First-principles data

## IrAl in Pm-3m, 0.2 at.% excess Ir
PBEsol + dilute-defect thermodynamics results
remark: the same calculation in r2SCAN missed its lab check on diffusion in compounds; pairs of vacancies form at almost no cost in this crystal; a lower path may exist
effective activation energy at 300 °C of diffusion by the divacancy, formation plus migration: 3.34 eV
effective activation energy at 300 °C of diffusion by the Al interstitial, formation plus migration: 9.00 eV

## Al3V in I4/mmm, 0.2 at.% excess V, D022 structure
r2SCAN + dilute-defect thermodynamics results
remark: this method missed its lab check on diffusion in compounds; a lower path may exist; uses lower magnetic states in which it wasn't relaxed
effective activation energy at 300 °C of diffusion by the divacancy, formation plus migration (in the basal plane): 5.68 eV
effective activation energy at 300 °C of diffusion by the V interstitial, formation plus migration (in the basal plane): 5.43 eV

## ZrAl in Cmcm, 0.2 at.% excess Al
r2SCAN + dilute-defect thermodynamics results
remark: this method missed its lab check on diffusion in compounds; a lower path may exist
effective activation energy at 300 °C of diffusion by the divacancy, formation plus migration (along a): 5.50 eV

## TiSi2 in Fddd, 0.2 at.% excess Si, with a the shortest axis and c the longest
r2SCAN + dilute-defect thermodynamics results
remark: this method missed its lab check on diffusion in compounds; a lower path may exist
effective activation energy at 300 °C of diffusion by the divacancy, formation plus migration (along c): 5.05 eV

## RuAl in Pm-3m, no. 221, 0.2 at.% excess Ru
r2SCAN + dilute-defect thermodynamics results
remark: this method missed its lab check on diffusion in compounds; a lower path may exist; uses lower magnetic states in which it wasn't relaxed
effective activation energy at 300 °C of diffusion by the divacancy, formation plus migration: 6.14 eV
effective activation energy at 300 °C of diffusion by the Al interstitial, formation plus migration: 6.21 eV

## Mo3Al in Pm-3n, no. 223, 0.2 at.% excess Al
PBEsol + dilute-defect thermodynamics results
remark: the same calculation in r2SCAN missed its lab check on diffusion in compounds; a lower path may exist
effective activation energy at 300 °C of diffusion by the divacancy, formation plus migration: 8.68 eV

## Mo5Si3 in I4/mcm, no. 140, 0.2 at.% excess Si
PBEsol + dilute-defect thermodynamics results
remark: the same calculation in r2SCAN missed its lab check on diffusion in compounds; a lower path may exist
effective activation energy at 300 °C of diffusion by the divacancy, formation plus migration (along c): 5.13 eV

## Pd2Si in P-62m, no. 189, 0.2 at.% excess Si
RPBE + dilute-defect thermodynamics results
remark: the same calculation in r2SCAN missed its lab check on diffusion in compounds; a lower path may exist; may depend on the cell's size; the crystal distorts easily, so it may depend on the cell
effective activation energy at 300 °C of diffusion by the divacancy, formation plus migration (in the basal plane): 2.99 eV

## Al2Ti in Cmmm, no. 65, 0.2 at.% excess Ti, with the a axis shorter than b
PBEsol + dilute-defect thermodynamics results
remark: the same calculation in r2SCAN missed its lab check on diffusion in compounds; a lower path may exist
effective activation energy at 300 °C of diffusion by the divacancy, formation plus migration (along a): 4.88 eV
effective activation energy at 300 °C of diffusion by the Ti interstitial, formation plus migration (along a): 4.61 eV

## Al3Ti in I4/mmm, no. 139, 0.2 at.% excess Ti, D022 structure
PBEsol + dilute-defect thermodynamics results
remark: the same calculation in r2SCAN missed its lab check on diffusion in compounds; a lower path may exist
effective activation energy at 300 °C of diffusion by the divacancy, formation plus migration (along c): 6.24 eV

## PtAl in P2_13, no. 198, 0.2 at.% excess Al
RPBE + dilute-defect thermodynamics results
remark: the same calculation in r2SCAN missed its lab check on diffusion in compounds; a lower path may exist
effective activation energy at 300 °C of diffusion by the divacancy, formation plus migration: 3.65 eV